First-principles data

SCAN gives TiMo (Cmmm, #65) (uniaxial [010] strain of -0.5%) a density of electronic states g(E) within roughly 0.2 eV on either side of the Fermi level of 1.155 states/eV per atom and an average band velocity magnitude at E_F of 4.474 10⁵ m/s.